DFT results

| compound | space group | theory | remark | enthalpy of formation [eV per atom] | experimental value |
|---|---|---|---|---|---|
| InGa3O6 | R-3 | AM05 | - | -1.71 | - |
| Cd3Al2Te6 | R3 | PBEsol | - | -0.37 | - |
| Cd2Hg2SeS3 | C2 | WC | doubtful: it includes the strain energy of another functional's geometry | -0.40 | - |
| Cs2MgSnCl6 | Fm-3m | PET-MAD-S 1.6 (machine-learned potential) | - | -1.96 | - |
| CuAuZnSnSe4 | I-4 | BEEF-vdW | - | -0.31 | - |
| AgCd2GaO4 | Pmn2_1 | r2SCAN+D4 | - | -1.29 | - |
| NiCu2Zn3 | P4/mmm | BEEF-vdW | - | -0.13 | - |
| MgTl2Cl4 | C2/m | r2SCAN | - | -1.60 | - |
| BiSb3Se4Te2 | R3m | r2SCAN+rVV10 | - | -0.23 | - |
| BeSiBiSb | Cc | SCAN+rVV10 | - | 0.21 | - |
| HfTi3Zr4N2 | Fmmm | MACE-MPA-0 (machine-learned potential) | - | -0.71 | - |
| TiTaNb2 | F-43m | LDA | - | 0.03 | - |
| InAl3Sb4 | I-42m | mBEEF | - | -0.26 | - |
| PbFe2I6 | C2/m | HSE06 | doubtful: it includes the strain energy of another functional's geometry | -0.73 | PbFe2I6 (phase not stated): formation enthalpy = -425.1 kJ/mol |
| Hf2GaO | R3m | LDA | - | -1.56 | - |
| Ti8Fe2ZnCd | I4/mmm | PBEsol | - | -0.20 | - |